Computed values

Compound & Symmetry & Functional & Remark & Result \\
\hline
calcium manganese oxide (Ca$_3$MnO$_4$) & Pm$\bar{3}$m & PBEsol & - & energy of formation -2.59 eV/atom \\
beryllium magnesium oxide (BeMgO$_2$) & P3m1 & AM05 & - & volume 9.7 Å³/atom \\
SiO2 & P6222 & PBE+D3(BJ) & doubtful & hole mass (harmonic mean over directions) 2.806 m_e \\
Si$_3$C$_2$Ge & Cmc2$_1$ & PBEsol & - & volume 13.1 Å³/atom \\